DFT results

a regular Zn atom (as a self-trapping site) near the interface of amorphous Al2O3 on amorphous InGaZn4O7 (0.4 Å into the amorphous InGaZn4O7 from interface 2, at a site bonded to 4 O) was studied in HISS (remark: one site in one model; shallow levels aren't counted), where its equilibrium charge state over the entire bandgap of amorphous InGaZn4O7 equals 0.00 e.